First-principles data

compound; space group; functional; energy of formation [eV/atom]
Sc3TlC; Pm-3m; r²SCAN; -0.76
InB; P-3m1; r²SCAN; 0.07
RbLi(NO₃)₂; I-42d; r²SCAN; -1.01
Zr₂Mn₅Sn₃; Cm; r²SCAN; -0.12
TiSn₂As₄; I-4; r²SCAN+rVV10; -0.09
Ge₃SiTe₅; P-3; r²SCAN+rVV10; -0.07
Mn₂AlC; R-3m; r²SCAN; -0.18
HfMoO₄; Pc; r²SCAN+U; -2.95